DFT results

Task: estimate the RPBE//rev-vdW-DF2 result for hydrogen adatom on CH2CHCH2-precovered iridium (111) (2.9 × 10¹⁴ CH2CHCH2 per cm²) (1.03 nm² cell) (remark: the same calculation in rev-vdW-DF2 missed its lab check on clean surfaces).
Answer: H2(g)-referenced formation energy -0.26 eV and E_ads − E_ads(clean surface), positive if weaker 0.11 eV